Sc4AuC2S in P-6m2
functional: r²SCAN
S 3p electron count per atom (filled states): 4.8
centre of gravity of the occupied S 3p states with respect to the Fermi energy: -4.19 eV

Y2CoNiSn4 in Pm
functional: r²SCAN
Y 4d electron count per atom (filled states): 2.1
centre of gravity of the occupied Y 4d states with respect to the Fermi energy: -2.48 eV
Co 3d electron count per atom (filled states): 8.0
centre of gravity of the occupied Co 3d states with respect to the Fermi energy: -1.93 eV
Ni 3d electron count per atom (filled states): 8.9
centre of gravity of the occupied Ni 3d states with respect to the Fermi energy: -2.16 eV

Fe(NH$_3$)$_2$PO$_4$ in Pnma, orthorhombic
functional: r2SCAN+U
N 2p electron count per atom (filled states): 4.4
normalized first moment of the occupied N 2p projected density of states about the VBM: -4.92 eV
H 1s electron count per atom (filled states): 0.4
normalized first moment of the occupied H 1s projected density of states about the VBM: -6.32 eV

Bi$_2$FeTiO$_6$ in P1, triclinic
functional: r2SCAN+U
Bi 6s electron count per atom (filled states): 1.8
normalized first moment of the occupied Bi 6s projected density of states about the VBM: -9.58 eV
Bi 6p electron count per atom (filled states): 1.3
normalized first moment of the occupied Bi 6p projected density of states about the VBM: -5.05 eV
Fe 3d electron count per atom (filled states): 6.2
normalized first moment of the occupied Fe 3d projected density of states about the VBM: -3.44 eV